At the r2SCAN+rVV10 level, a free-standing (111) slab of polar orthorhombic (Pca21) ZrO2 with 2 cation layers (polar axis: c, substitution: O → 2 F, substitutions per face per cell: 4, cell area: 46 Å², face labels: by as-cut polarization) (remark: not checked against measurements; the film left that phase as it relaxed, and what it became depends on the search; the phase may yet survive in DFT) shows an excess stress per face along the cell's 7.17 Å edge (positive if tensile) of 0.28 N/m, an excess stress per face perpendicular to the cell's 7.17 Å edge (positive if tensile) of -1.61 N/m and a magnitude of the shear excess stress per face along the cell's 7.17 Å edge of 0.08 N/m.